Calculated properties

| Compound | Symmetry | System | Theory | Strain normal to the shear plane at 1.4% shear strain [%] | Strain normal to the shear plane at 3.5% shear strain [%] | Strain normal to the shear plane at 7% shear strain [%] | Strain normal to the shear plane at 10.5% shear strain [%] | Strain normal to the shear plane at 14% shear strain [%] | Strain normal to the shear plane at 17.5% shear strain [%] |
|---|---|---|---|---|---|---|---|---|---|
| GaN (gallium nitride) | #186 | ordered alloy formed by replacing 1 out of every 4 Ga atoms with Al, WZ, Ga3AlN4 cell, P3m1, net charge 0, full Al (0001) planes, pure shear on the (10-10)[-12-10] slip system, other σij relaxed | r²SCAN | 0.0 | 0.1 | 0.4 | 0.8 | 1.3 | 1.9 |